4H-carborundum, Ca replacing Si, 4H polytype, quasi-cubic (k) Si site, charge +1, 3 unpaired electrons | r2SCAN | distance from Ca to C (the 3 nearest C): 2.24 Å | stretching force constant between Ca and C (the 3 nearest C): 7.5 eV/Å² | distance from Ca to C (the 4th nearest C): 2.31 Å | stretching force constant between Ca and C (the 4th nearest C): 5.8 eV/Å²
cubic carbon (C) [Fd-3m], substitutional Ca dopant, charge -1, 1 unpaired electron | r2SCAN | distance from Ca to C (the 2 nearest C): 1.90 Å | stretching force constant between Ca and C (the 2 nearest C): 25.4 eV/Å² | distance from Ca to C (the 3rd to 4th nearest C): 2.03 Å | stretching force constant between Ca and C (the 3rd to 4th nearest C): 20.8 eV/Å²